{"formula": "F-covered SiO2(0001) (α-quartz, 9.7 F/nm²)", "case": "etch step (*O)2SiF2 + CHF3(g) → (*O)SiF3 + *OCHF2 (CHF3 breaking the Si-O back bond), in-plane cell area of 1.44 nm²", "xc": "r2SCAN+rVV10", "remark": "one edge is a state of the slab's back", "position of the slab's highest filled level prior to reaction, with the vacuum level set to zero [eV]": -9.36, "slab LUMO energy vs. vacuum before the reaction step [eV]": -2.79}
{"formula": "β-Si3N4(0001) with 6.0 NH2 and 6.0 NH per nm²", "case": "reaction N-H* + SiMe3(NHSiMe3) → N-SiMe2(NHSiMe3)* + CH4 (first ligand exchange), 1.50 nm² cell", "xc": "r2SCAN+rVV10", "energy of the slab's highest occupied state with respect to vacuum after reaction and desorption of any gaseous byproduct [eV]": -4.58, "post-reaction slab LUMO (vs. vacuum, any volatile product removed) [eV]": -0.74, "reaction-induced change in the cell's outward surface dipole, with any gaseous byproduct removed, relative to the surface before the step [e Å]": -0.27}
{"formula": "F-terminated Si(100)-(2×1) (one F per dimer atom)", "case": "etch step (*O)2(*SiF)SiF + HF(g) → (*O)2SiF2 + *SiHF (HF breaking the Si-Si dimer bond; O inserted in two of its back bonds), in-plane cell area of 1.18 nm²", "xc": "r2SCAN+rVV10", "remark": "its k-points omit Γ, so the gap may be too wide", "position of the slab's highest filled level prior to reaction, with the vacuum level set to zero [eV]": -6.78, "slab LUMO energy vs. vacuum before the reaction step [eV]": -5.24}